DFT results

PET-OMat-S (machine-learned potential) gives calcium metatantalate (#136) a wavenumber of the lowest-lying optical phonon at the Brillouin zone centre (negative if imaginary) of 41.21 1/cm. DFT-PBEsol predicts that ordered W0.5Mo0.5O3 (#103) (-0.5% (100) biaxial strain) has a wavenumber of the lowest-lying optical phonon at the Brillouin zone centre (negative if imaginary) of -189.8 1/cm.